Computed values

crystal	space group	case	theory	result
Co-Au-Cu-Sn compound CoAuCuSn3	P-3m1	-	HSE06	density of states within about 0.4 eV of the Fermi level 0.362 states/eV per atom
RbSrCl3	P4/mbm	-	PBEsol+D3(BJ)	bulk modulus 28 GPa
cobalt silicide Co3Si	P6_3/mmc	antimony-on-silicon substitution (SbSi), 1/6 substitution	HISS	density of states within about 0.4 eV of the Fermi level 0.445 states/eV per atom
In-Au-Sn compound In2Au2Sn	P-3m1	(10-10)-oriented surface, 11.9 Å slab	rev-vdW-DF2	work function 4.38 eV